Computed values

Pd_3 on F-terminated TiN(111), F filling every site of the next N layer, lowest in energy among the flat-lying isomers; r2SCAN+rVV10 (remark: an idealized termination); shortest Pd-Pd distance in the cluster: 2.46 angstrom; shortest bond length to surface F: 3.04 angstrom; cluster net charge from Bader analysis: 0.04 e; net spin magnetisation of the cluster by Hirshfeld partitioning: 1.9 μB; adhesion energy relative to the free cluster frozen in its supported geometry (positive = bound): 0.59 eV